DFT-r2SCAN gives a neutral H interstitial in NaAg2BiBr6 [R3] (30-atom cell) a maximum displacement of a host atom from its unrelaxed position of 1.909 Å.